## magnesium manganese zinc nitride (MgMnZnN3) [Cc], treated as non-magnetic
optB88-vdW results
remark: doubtful
electronic DOS in a window of about ±0.4 eV centered on the Fermi energy: 0.600 states/eV per atom

## VSnS2Se2 [P3m1], +1.6% (0001) biaxial strain
PBE+D3(BJ) results
lattice strain perpendicular to the (0001) planes: -1.970 %

## CdI2 (cadmium(II) iodide), two-dimensional structure
revPBE+D3(BJ) results
calculated lowest direct band-gap energy E_dir: 2.729 eV

## Cd4SSeTe2 [P3m1], 10% unlike-species pairs, P3m1 ordering
SevenNet-l3i5 (machine-learned potential) results
formation energy from the elements: -0.52 eV atom⁻¹